DFT results

PBE predicts that Au5AgSn6 [P-3m1] has a computed VBM–CBM gap of 0.00 eV.

HSE06 gives La₂BiAlO₆ [P4/mmm, #123] a computed VBM–CBM gap of 0.00 eV.

HSE06 gives SnPtS4 [P-3m1] a computed VBM–CBM gap of 1.24 eV.

r²SCAN predicts that Ga₃PAs₂ [Cm, #8] (Cm atomic arrangement) has a computed VBM–CBM gap of 1.33 eV.